Computed values

Calculations on a free-standing (100) film of 6 cation layers cut from polar orthorhombic (Pca21) ZrO2 (polar axis c, 1×2 cell, bare, doped with 1 N for O and 1 F for O per 51 Å² cell, dopants in the middle layers) with PBEsol on r2SCAN+rVV10 geometries (remark: not checked against measurements; the doped film is only metastable) yield an E_sol, N from HF and NH3, H2O given off of 1.762 eV per N and a magnitude of the doping-induced change in the vacuum-level step of 0.12 eV. With one-shot HSE06 on r2SCAN+rVV10 orbitals and geometries, we obtain for an isolated slab with 6 metal-atom layers built from bulk antipolar Pbca Hf0.5Zr0.5O2 in the (001) orientation (indexed on a 10.0 × 5.2 × 5.1 Å cell, Hf and Zr in alternate planes, bare, doped with 2 N for O and 1 O vacancy per 53 Å² cell, dopants in the middle layers) (remark: not checked against measurements; the doped film is only metastable; includes a lasting rearrangement of the host; includes a rearrangement of a face) an energy to dissolve nitrogen, consuming NH3 and producing H2O of 2.688 eV per N.